First-principles data

Formula & Symmetry & System & Theory & Remark & Substitution energy E$_{sub}$ [eV] \\
\hline
Al4 Au3 Sn1 Y2 & C222, #21 & Zn$_\text{Al}$ (site 1 of 3), site fraction 1/12 & DFT-HSE06 & doubtful: it includes the strain energy of another functional's geometry & 0.69 \\
K1 N2 Ta1 & I-42d, #122 & C$_\text{N}$, site fraction 1/16 & r2SCAN+rVV10 & - & 4.06 \\
D019 Ti3Sn & P63/mmc & Pt substituting for Sn, 1 in 6 & rMS-RPBEl & doubtful: it includes the strain energy of another functional's geometry & -0.34 \\
D024 TiPd$_3$ & - & Re$_\text{Ti}$ (site 2 of 2), site fraction 1/12 & DFT-r2SCAN & doubtful & 3.95 \\
Ga5Al3Sb8 & Cmm2 & As substituting for Sb (next to 3 Al and 1 Ga), 1 in 16 & vdW-DF-C09 & doubtful: it includes the strain energy of another functional's geometry & -0.46 \\
Hf1 N6 Nb1 Zr4 & P3m1, #156 & Se$_\text{N}$ (site 6 of 6), site fraction 1/18 & optB88-vdW & doubtful: it includes the strain energy of another functional's geometry & 3.71 \\
N4 O1 Ti8 & P-4m2, #115 & C$_\text{N}$ (site 2 of 3), site fraction 1/8 & DFT-r2SCAN & - & 1.74 \\
Ba1 Se3 & Pc, #7 & Bi$_\text{Se}$ (site 3 of 3), site fraction 1/24 & PET-OMat-S (machine-learned potential) & - & 0.91 \\
Hg3ZnS4 & P-43m & Sb substituting for Zn, 1 in 4 & rVV10 & doubtful: it includes the strain energy of another functional's geometry & 2.10 \\
Pd2AuAl & P4/mmm & Cu substituting for Pd, 1 in 16 & DFT-r2SCAN & - & 0.97 \\
orthorhombic CdP$_2$ & - & Tl$_\text{Cd}$, site fraction 1/8 & DFT-HSE06 & doubtful: it includes the strain energy of another functional's geometry & 1.62 \\
Co2 Si2 Zr1 & I4/mmm, #139 & Al$_\text{Co}$, site fraction 1/10 & r2SCAN+rVV10 & - & 1.08 \\
osbornite (TiN) & - & Re$_\text{Ti}$, site fraction 1/16 & DFT-PBEsol & doubtful & 4.90 \\
As5 Ga4 In2 Sb1 & C2, #5 & Te$_\text{As}$ (site 1 of 3), site fraction 1/10 & PET-OMat-S (machine-learned potential) & - & 0.09 \\
ordered Hf$_{0.75}$Zr$_{0.25}$S$_{1.75}$Se$_{0.25}$ & P3m1, #156 & P$_\text{S}$ (site 1 of 7), site fraction 1/28 & rVV10 & doubtful & 2.66 \\
ScNi4Ga & F-43m & Co substituting for Ni, 1 in 16 & r2SCAN+rVV10 & - & 0.61 \\